RPBE ΔSCF on r2SCAN+rVV10 geometries gives an O atom (in CH3O3S, which has no bond to the surface; bonded to S; accepting an H bond from O; one of 3 alike) of reacted MeSO3H (split into CH3O3S (with no bond to the surface) and H (on O)) on (111) face of TiN with a full O adlayer, one-third H-capped, occupying the positions of the missing next N layer (areal coverage of 1.08 per square nanometer) (remark: not checked against measurements; an idealized termination; other products may be lower; the hole is probably overscreened in this small cell) a core-level O 1s binding-energy shift (relative to O bonded to S in gaseous MeSO3H, after adding the adsorbate-free surface's work function) of -3.03 eV.
HSE06 ΔSCF on r2SCAN geometries predicts that an O atom (neighbours Ga at 1.87 Å (which has 4 O), Zn at 1.95 Å (4 O), Zn at 2.03 Å (5 O), Zn at 2.20 Å (5 O); 3.74 Å from the defect) at an O vacancy (charge +2; the missing O was bonded to 1 In, 1 Ga and 1 Zn; nearest metals Ga at 1.9 Å, In at 2.1 Å, Zn at 2.3 Å, Zn at 3.2 Å and Zn at 3.3 Å) in non-crystalline In–Ga–Zn oxide with [In]:[Ga]:[Zn] = 1:1:4 (remark: not checked against measurements; a learned potential made the glass; includes a lasting rearrangement of the glass; without the cell's charged background, about 0.2 eV higher per unit of positive charge) has an O 1s BE shift vs. mean O BE of the defect-free film of 0.68 eV.
r2SCAN ΔSCF predicts that an O atom (neighbours Zn at 1.99 Å (which has 4 O), In at 2.04 Å (4 O), In at 2.19 Å (6 O), In at 2.35 Å (6 O); 3.23 Å from the defect) at an O vacancy holding one H (charge +1; as H on metal; the missing O was bonded to 3 In and 1 Zn; nearest metals In at 2.0 Å, Zn at 2.5 Å, In at 2.6 Å, In at 2.8 Å and In at 3.0 Å) in amorphous InZnO_x (In/Zn = 5/1) (remark: not checked against measurements; a learned potential made the glass; without the cell's charged background, about 0.2 eV higher per unit of positive charge) has an O 1s BE shift vs. mean O BE of the defect-free film of 0.71 eV.
PBEsol ΔSCF on r2SCAN+rVV10 geometries predicts that an O atom (in C2H4O2; bonded to H and C) of reacted acetic acid (turned into C3H7O2 (with CH3 from the slab, on Si)) on TMS-functionalized α-cristobalite SiO2(101) with 2.4 O-TMS and 2.4 OH per nm² (areal coverage of 0.61 per square nanometer) (remark: not checked against measurements; one of several forms of this termination; other products may be lower) has an O 1s BE shift (ref. O bound to H and C in AcOH gas) of -2.60 eV.
r2SCAN ΔSCF gives an O atom (neighbours Ga at 1.86 Å (which has 4 O), Ga at 1.90 Å (4 O), Ga at 1.92 Å (4 O); 2.61 Å from the defect) at an O vacancy (charge 0; the missing O was bonded to 2 In and 1 Ga; nearest metals In at 1.6 Å, In at 1.8 Å, Ga at 2.2 Å, Ga at 3.6 Å and Ga at 3.7 Å) in amorphous InGaO_x (In/Ga = 1/1) (remark: not checked against measurements; a learned potential made the glass) an O 1s BE shift vs. mean O BE of the defect-free film of 1.20 eV.
PBEsol ΔSCF on HSE06 geometries predicts that an O atom (bonded to 3 In at 2.05 to 2.12 Å; 4.1 Å into the amorphous In2O3 from the interface) in a stack of a-HfO2 on a-In2O3 (remark: atoms' shifts narrowly missed their lab check; one small model of the interface) has a ΔBE(O 1s) vs. the amorphous In2O3 interior mean of -0.76 eV, an initial-state contribution to the O 1s core-level shift relative to the mean line inside the amorphous In2O3 of -0.84 eV and a final-state screening component of the O 1s XPS shift from the mean line in the bulk-like region of the amorphous In2O3 of 0.08 eV.
r2SCAN ΔSCF on r2SCAN+rVV10 geometries predicts that an O atom (in CO; bonded to C; accepting an H bond from N) of reacted CO (turned into CH2NO (with NH2 from the slab, on Si)) on β-Si3N4(0001) with 6.0 NH2 and 6.0 NH per nm² (coverage 0.67 per nm²) (remark: not checked against measurements; other products may be lower; less sure, as electrons probably drifted into a level that the hole pulls down) has a ΔEB(O 1s) relative to C-bonded O in CO gas of -7.82 eV and an O 1s BE shift due to final-state effects, referenced to O bound to C in CO vapor of -3.28 eV.
LAK ΔSCF on r2SCAN geometries gives an O atom (neighbours Zn at 1.93 Å (which has 4 O), Zn at 1.97 Å (3 O), In at 2.01 Å (4 O); 2.52 Å from the defect) at an O vacancy holding one H (charge -1; as H on metal; the missing O was bonded to 2 In, 1 Ga and 1 Zn; nearest metals Zn at 1.8 Å, In at 1.8 Å, Ga at 1.9 Å, In at 2.7 Å and Ga at 3.3 Å) in a-InGaZnO4 (cooling rate 270 K/ps) (remark: not checked against measurements; a learned potential made the glass; it may ionize in a larger cell; metals trap two of the electrons, and in HSE06 such forms are almost never as stable as charge +1; includes a lasting rearrangement of the glass; without the cell's charged background, about 0.2 eV higher per unit of positive charge) an O 1s BE shift vs. mean O BE of the defect-free film of -0.46 eV.
r2SCAN ΔSCF predicts that an O atom (neighbours Zn at 1.91 Å (which has 4 O), Zn at 1.98 Å (3 O), In at 2.11 Å (6 O)) in amorphous In-Ga-Zn oxide (In:Ga:Zn = 2:2:1) (defect-free, quenched sample 3) (remark: not checked against measurements; a learned potential made the glass) has an O 1s BE shift vs. mean O BE of the defect-free film of -0.69 eV.
r2SCAN ΔSCF on HSE06 geometries predicts that an O atom (bonded to 1 C at 1.42 Å and 1 Al at 1.69 Å with an angle of 164°; 0.5 Å into the amorphous Al2O3 from the interface at the C face (000-1) of 4H-SiC) in a stack of heterostructure of Al2O3 on 4H-SiC with (0001) substrate orientation (remark: atoms' shifts narrowly missed their lab check; one small model of the interface) has a ΔBE(O 1s) vs. the amorphous Al2O3 interior mean of -0.65 eV.
LAK ΔSCF on r2SCAN geometries predicts that an O atom (bonded to 2 Ta at 1.80 to 2.13 Å with an angle of 145°; 3.7 Å into the amorphous Ta2O5 from the electrode's outer plane) in a stack of amorphous Ta2O5 between TiN(001) electrodes (remark: atoms' shifts narrowly missed their lab check; one small model of the interface; the shift's zero is unsure by a few tenths of an eV) has an EB − ⟨EB⟩ for O 1s (average taken in amorphous Ta2O5, 3–5.5 Å from the metal) of -0.36 eV.
r2SCAN ΔSCF on r2SCAN+rVV10 geometries predicts that an O atom (in O3Ru; bonded to Ru, and to Si of the surface) of reacted RuO4 (split into O3Ru (on Ge and Si) and O (on Si)) on H:Si0.5Ge0.5(100)-(2×1) with both atoms of every dimer singly H-terminated (areal coverage of 0.82 per square nanometer) (remark: not checked against measurements; one random arrangement of the alloy; other products may be lower) has a ΔEB(O 1s) relative to Ru-bonded O in RuO4 gas of -4.13 eV, an initial-state contribution to the O 1s core-level shift relative to O bonded to Ru in gas-phase RuO4 of -2.55 eV and an O 1s BE shift due to final-state effects, referenced to O bound to Ru in RuO4 vapor of -1.58 eV.
PBEsol ΔSCF on HSE06 geometries gives an O atom (bonded to 3 Hf at 1.99 to 2.61 Å and 1 Ag at 2.35 Å; bonded to the added Ag; 1.2 Å into the amorphous HfO2 from the interface) at interstitial Ag (charge +1; 0.5 Å into the amorphous In3GaZn2O8 from the interface) in a stack of a-HfO2 on a-In3GaZn2O8 (remark: atoms' shifts narrowly missed their lab check; one small model of the interface; includes a wider rearrangement of the stack; atoms move off their sites) an O 1s core-level shift relative to the same atom in the defect-free structure of 0.31 eV, an O 1s chemical shift due to initial-state effects, relative to the same atom in the defect-free system of 0.43 eV and a final-state contribution to the O 1s core-level shift relative to the same atom without the defect of -0.12 eV.
HSE06 ΔSCF on r2SCAN+rVV10 geometries gives an O atom (in C2H5O2; bonded to C, and to Si of the surface) of reacted acetic acid (turned into C2H5O2 (with H from the slab, on Si)) on Si(110) surface with each outermost Si atom capped by one H atom (areal coverage of 0.80 per square nanometer) (remark: not checked against measurements; other products may be lower) a ΔEB(O 1s) relative to C-bonded O in AcOH gas of -1.95 eV.
r2SCAN ΔSCF on HSE06 geometries gives an O atom (bonded to 2 Si at 1.61 to 1.72 Å with an angle of 159°; 1.7 Å from the defect's centre; 0.1 Å into the amorphous SiO2 from the Si/SiO2 interface at the channel's upper face) at a Si dangling bond (backed by two Si and one O) (charge -1; 0.2 Å into the Si from the Si/SiO2 interface at the channel's upper face) in a stack of HfO2/SiO2 on Si(001) (model 2) (remark: atoms' shifts narrowly missed their lab check; one small model of the interface) an O 1s core-level shift (CLS) referenced to the mean binding energy within the a-SiO2 on the channel's upper side in the absence of the defect of -2.21 eV.
r2SCAN ΔSCF predicts that an O atom (neighbours Ga at 1.89 Å (which has 4 O), Ga at 1.90 Å (3 O), Zn at 2.05 Å (4 O), Zn at 2.37 Å (4 O); 2.36 Å from the defect) at an O vacancy (charge 0; the missing O was bonded to 1 In, 1 Ga and 2 Zn; nearest metals Ga at 1.7 Å, In at 1.9 Å, Zn at 2.4 Å, Zn at 2.9 Å and Zn at 2.9 Å) in non-crystalline In–Ga–Zn oxide with [In]:[Ga]:[Zn] = 3:1:2 (remark: not checked against measurements; a learned potential made the glass; includes a lasting rearrangement of the glass) has an O 1s BE shift vs. mean O BE of the defect-free film of 0.61 eV.